Compound & Symmetry & System & Theory & Calculated band gap [eV] & experiment \\
\hline
WRu3CoSi5 & P4mm & +1.2% biaxial strain in the (001) plane & HSE12s & 0.00 & - \\
Ga5N3Se3 & Pmm2 & - & PBEsol & 0.00 & - \\
PbZn2SeTe2 & P3m1 & at 2 GPa & TPSSh & 0.51 & - \\
ZrPt2In & Fm-3m & - & HSE06 & 0.00 & - \\
CsAlS2 & C2/c & -1.5% strain applied along the [010] axis & evGW0@r2SCAN & 5.66 & - \\
ScGe2BiTe5 & R3m & - & HSE06 & 0.27 & - \\
Ge4STe3 & R3m & +1% equibiaxial strain in (0001) & HSE06 & 0.40 & - \\
GaAl5As6 & Pmm2 & +2.4% biaxial strain in the (001) plane & r2SCAN & 1.51 & - \\
Hf2W2N3 & Imm2 & -1% equibiaxial strain in (010) & mBEEF & 0.00 & - \\
LaPtSnSi & Cmcm & using the LaPtGeSi cell parameters & BEEF-vdW & 0.00 & - \\
TiSiC2 & Pmc21 & using the HfSiC2 cell parameters & HSE06 & 1.33 & - \\
V5MoC4 & P4/m & - & BLYP & 0.00 & - \\
Ti2ZrSe2Te4 & P3m1 & +1.6% equibiaxial strain in (0001) & HSE06 & 0.00 & - \\
Tl2TeS4 & C2/m & - & BEEF-vdW & 0.52 & - \\
chalcopyrite AgGaSe2 & - & at 1 GPa & HSE06 & 1.47 & AgGaSe2 (chalcopyrite, I-42d) at ambient pressure: band gap = 1.8 eV (298 K, direct) \\
RhCo3N & Pm-3m & - & HSE06 & 0.00 & - \\
Au3Cu & Pmmn & +1.6% equibiaxial strain in (001) & HSE06 & 0.00 & unstrained Au3Cu (ordered L1_2, Pm-3m): band gap = 0 eV (metallic, no gap) \\
GaAl2P3 & Cc & -2% strain applied along the [100] axis & HSE06 & 2.08 & - \\
Zr4MoGa3 & I4/mcm & at 4 GPa & r2SCAN+SOC & 0.00 & - \\
cubic perovskite LaCuO3 & - & at 16 GPa & HSE06 & 0.00 & - \\
WTi2S6 & P-6m2 & - & r2SCAN+D3(BJ) & 0.00 & - \\
Sr3MoO6 & C2/m & at 5 GPa & PBEsol & 2.21 & - \\
Cd4Zn2S3Te3 & Cm & +1% equibiaxial strain in (001) & evGW0@r2SCAN & 1.25 & - \\
Fe8Ag & I4/mmm & -2.4% equibiaxial strain in (001) & r2SCAN & 0.00 & - \\